Simulation summary

L12 CrPt3 (space group Pm-3m), -3% (110) biaxial strain / GGA-PBEsol / local orbital moment on the most magnetic species 0.110 Bohr magnetons / E_strain 36.57 meV per atom / avg. in-plane stress (+ = tension) -13.09 GPa